Calculated properties

r2SCAN predicts that an O atom (bonded to 3 In and 1 Zn at 1.98 to 2.32 Å) in low-density amorphous InGaZnO$_4$ (5.53 g/cm³) (no defects, quench #4) (remark: such values missed their lab check; a learned potential made the glass) has an oxygen-17 quadrupolar coupling C_Q of -2.46 MHz and an electric-field-gradient (EFG) asymmetry η of 0.49.
LAK on r2SCAN geometries predicts that an O atom (bonded to 2 In and 1 Ga; 2.87 Å from the defect) at an O vacancy (charge +2; the missing O was bonded to 3 In and 1 Zn; nearest metals In at 2.2 Å, In at 2.6 Å, Zn at 2.7 Å, In at 2.7 Å and In at 3.3 Å) in amorphous In-Ga-Zn oxide (In:Ga:Zn = 2:1:1) (remark: such values missed their lab check; a learned potential made the glass; includes a lasting rearrangement of the glass) has an oxygen-17 quadrupolar coupling C_Q of 3.20 MHz.
r2SCAN predicts that an O atom (bonded to 1 In and 2 Zn; 3.35 Å from the defect) at an O vacancy (charge +2; the missing O was bonded to 1 In, 1 Ga and 1 Zn; nearest metals In at 2.3 Å, Zn at 2.5 Å, Ga at 2.7 Å, In at 3.4 Å and In at 3.5 Å) in amorphous In-Ga-Zn-O (In:Ga:Zn = 1:1:4) (remark: such values missed their lab check; a learned potential made the glass; the sign means little, as η is near 1) has an oxygen-17 quadrupolar coupling C_Q of 3.69 MHz and an electric-field-gradient (EFG) asymmetry η of 0.90.